CaZrMo(PO4)3 (R3c); r²SCAN+U; elastic shear modulus: 52 GPa; Young's modulus E: 138 GPa